Simulation summary

1. Ca2Pt3O8 (R-3m): r²SCAN D_calc 7.67 g/cc, formation energy ΔE_cp relative to the most competing phases -19 meV per atom, cohesive energy per atom 4.92 eV per atom